Calculated properties

According to PBEsol, BaMgAg (I4/mmm) has an electrical resistivity at 300 K of 30.8 μΩ cm.
At the PBEsol level, NaLiTlSb (R3m) (remark: doubtful: it relaxed to a cell whose proportions differ from the given one's by over 8%) shows a bulk modulus B$_0$ of 18 GPa.